Formula, Space group, System, Functional, Density of states within about 0.2 eV of the Fermi level [states/eV per atom]
TiCoGe2 (titanium cobalt germanide), "P4/nmm, #129", "(100) face, 5.5 Å slab", DFT-HSE06, 0.542